Simulation summary

1. Nb, substitutional Be atom (BeNb): DFT-PBEsol (remark: this method makes the host too soft in shear; this method missed its lab check) dE_f/dε for biaxial strain in the (110) plane, tension positive 39 meV/%, strain derivative of the defect formation energy under uniaxial tension along [100] 24 meV/%